- m-Hf<sub>0.5</sub>Zr<sub>0.5</sub>O<sub>2</sub> (-111) slab in vacuum (P21/c, 5 cation layers), Hf and Zr in alternate planes, with 3 HCl taken up on each face per 44 Å² cell: r2SCAN+rVV10 (remark: not checked against measurements) avg. bond length of surface O (CN = 4) 2.20 Å, average Bader charge of surface O_4c -1.35 e, mean bond distance from surface OH to its 3 neighbouring cations 2.24 Å, average net charge from Bader analysis of surface OH attached to 3 metal centers -0.71 e, mean surface M–(μ_1-H<sub>2</sub>O) distance 2.17 Å, average Bader charge on surface H<sub>2</sub>O species coordinated to 1 metal atom -0.01 e
- substrate-free ZrO<sub>2</sub> film with a thickness of 6 cation layers, cut parallel to the (001) plane of the polar Pca21 crystal, polar axis c, with 1 × (F⁻ added on the positive face and O replaced by F on the negative face) per 27 Å² cell: r2SCAN+rVV10 (remark: not checked against measurements) avg. O bond length (O CN = 4, positive polar face) 2.20 Å, mean Bader charge q<sub>B</sub> of μ_4-O at the surface on the positive side of the polarization -1.36 e
- a free-standing (010) film of 6 cation layers cut from polar orthorhombic (Pca21) HfO2, polar axis c, with 1 × (O replaced by 2 F) on each face per 26 Å² cell: r2SCAN+rVV10 (remark: not checked against measurements) avg. bond length of surface O (CN = 4) 2.19 Å, average Bader charge of surface O_4c -1.35 e